First-principles data

We ran rev-vdW-DF2 on SnBiGaTe4 (R3m) (on the lattice of SnBiSbTe4) and found that its near-Fermi-level density of states (DOS, window half-width ≈ 0.2 eV) is 0.364 states/eV per atom.

When V2H (C222) (-1.6% biaxial strain in the (100) plane) is calculated with PBE, the near-Fermi-level density of states (DOS, window half-width ≈ 0.2 eV) is 0.666 states/eV per atom, the average band velocity magnitude at E$_{F}$ is 3.278 10⁵ m/s, the energy relative to the unstrained structure is 5.425 meV per atom and the ⟨σ$_{∥}$⟩ (tension positive) is -5.725 GPa.

When Mn3Si (Fm-3m) is measured, the ordered moment is 0.19 μB (D0_3, for Mn, 4.2 K, B/D sites). When Mn3Si (Fm-3m) is calculated with PBEsol (remark: doubtful), the near-Fermi-level density of states (DOS, window half-width ≈ 0.2 eV) is 0.925 states/eV per atom, the average band velocity magnitude at E$_{F}$ is 1.829 10⁵ m/s, the electron spin polarization in an energy window around E$_{F}$ is 74.95 % and the maximum local spin moment is 2.202 μ_B.

We ran PBE on B2 GaRu (Pm-3m, no. 221) and found that its near-Fermi-level density of states (DOS, window half-width ≈ 0.2 eV) is 0.908 states/eV per atom and its average band velocity magnitude at E$_{F}$ is 4.769 10⁵ m/s.